formula; space group; system; functional; remark; result
CoGeAs; P2_1/c; -; DFT (r2SCAN); the magnetic order is undecided; magnetization M 0.0 μ_B/atom
Sc2C; Fd-3m; (311) facet; DFT (r2SCAN); -; surface formation energy 1.6 J/m²
Ag2MgSiTe4; I-42m; face: (0 0 1); r2SCAN+rVV10; with most of the surface rearranged; "surface energy weighted by Wulff facet area fractions 0.40 J/m²; flatness of the equilibrium crystal shape 1.24; elongation of the Wulff polyhedron 1; sphericity of the Wulff shape 0.91; formation energy ΔEf for a 5 nm crystallite -0.192 eV per atom; A({001})/A_total from the Wulff construction 20 %"
CaN2; I4/mmm; -; DFT (r2SCAN); -; cell volume per atom 13 Å³ per atom